Simulation summary

Mo vacancy near the interface of a-SiO₂ on single-layer MoS₂, 3.1 Å deep in single-layer MoS₂ (interface 1), S-coordinated site, CN = 6 by HSE06+D3(BJ) (remark: one site in one model; includes a wider rearrangement of the stack; the carrier is trapped on other atoms nearby; not converged with the cell's size; a broken-symmetry spin state; this method missed its lab check) -> effective correlation energy U for defect charge q = -2 1.12 eV
N_O + H near the interface of amorphous Al₂O₃ on amorphous InGaZnO₄, distance from interface 2 into the amorphous InGaZnO₄: 6.6 Å by DFT-HSE06 (remark: one site in one model; includes a wider rearrangement of the stack; an unsure charge correction; its depth differs with its charge; not checked against measurements) -> energy required to remove the H atom to a free neutral atom at fixed defect charge +2 4.72 eV
Ge(110) terminated with one F per outermost Ge atom, etch step (*Ge)(*GeF)2GeF + MeOH(g) → (*Ge)(*GeF)2Ge(OCH3) + HF(g) (MeOH replacing F), 1.36 nm^2 surface supercell by RPBE//r2SCAN+rVV10 (remark: r2SCAN+rVV10 missed its lab check on barriers) -> activation barrier relative to the adsorbed state 0.64 eV, TS energy relative to separated reactants 0.52 eV, energy barrier of the back reaction from the adsorbed products 0.22 eV, effective activation energy Ea,eff (largest uphill climb from any state to a later one, desorption included) 0.64 eV
bare Si(100), with buckled dimers (p(2×2)), band of the Si-Cl stretch of Cl bonded to Si (one mode per cell) at the reacting site after the step MoO2Cl2 → MoO2Cl* + Cl*, 1.2 nm² cell by DFT-PBEsol (remark: the product may have lower forms) -> average length of the bonds undergoing the stretching vibration 2.077 Å